## substitutional defect In_Mo in an unsupported 2H-MoTe₂ sheet one monolayer thick
HSE06 results
remark: may be a broken-symmetry spin state; such sites, shapes and spins missed their lab check
total spin magnetisation (q = -2): 1 μB